| compound | space group | functional | remark | CBM effective mass [m_0] |
|---|---|---|---|---|
| B4P3As | I-42m | GLLB-SC | doubtful | 0.30 |
| ordered MgSi0.5Ge0.5O3 | C2/m | r²SCAN | - | 0.38 |
| β-V2O5 | P2_1/m | MS1 | - | 1.13 |
| Pb5CdS6 | P-3m1 | MS-PBEl | doubtful | 0.27 |